Calculated properties

At the CHGNet 0.3.0 (machine-learned potential) level, Ta2NbSi6 (space group C222) shows a volume of 15 Å³/atom.
According to r2SCAN+rVV10, WPtS2Se2 (space group C2/m) has a volume of 21 Å³/atom.
At the PET-OMat-S (machine-learned potential) level, KInTi2O6 (space group I-42m) (at 4 gigapascals) shows a volume of 11 Å³/atom.
At the GFN1-xTB (tight binding) level, CoNi2Si6 (space group I4/mmm) (remark: doubtful: it relaxed to a cell whose proportions differ from the given one's by over 8%) shows a volume of 15 Å³/atom.